Crystal, System, Theory, Remark, r(Ge_attacked–O_leaving) [Å], Distance between the attacked Ge and the attacking H of the molecule [Å], Distance between the molecule's attacking and transferred hydrogen atoms [Å], Distance between the leaving O and the transferred H [Å]
amorphous GeO2, "reaction Ge-O + H2 → Ge-H + H-O of one molecule with one Ge-O bond, at one 1.77 Å bond picked for a low transition state, with the attacked Ge bonded to 4 O, and the leaving O to 2 Ge at an angle of 116° to the bond, in the product", r²SCAN+rVV10, a learned potential made the glass; reducing the cations instead may be far more favourable, 2.99, 1.50, 3.03, 0.97